First-principles data

Crystal; Symmetry; Case; Functional; Atomic volume [Å³ per atom]
Mg₂MoO₅ (magnesium molybdenum oxide); Cmcm, no. 63; -; HSEsol; 12
Zn-Rh-In compound ZnRh₂In; Fm3̄m, no. 225; -; r2SCAN; 15
NaBiHf₂O₆ (sodium bismuth hafnium oxide); Imm2, no. 44; uniaxial strain ∥ [001]: -2%; PBEsol; 13
La-Al-Sn compound LaAlSn₂; P3̄m1, no. 164; -; LDA; 27
ZnHf2In3; P2/m; -; optPBE-vdW; 21
Mn2Ge; P63/mmc; +1% biaxial strain in the (0001) plane; OFR2; 13
Ir-Co-Ni compound Ir₁₀CoNi; I4/mmm, no. 139; -; PET-OMat-S (machine-learned potential); 14
Hg₃Zn₂Te₅ (mercury zinc telluride); I4̄m2, no. 119; uniaxial strain ∥ [001]: +2.4%; r2SCAN; 33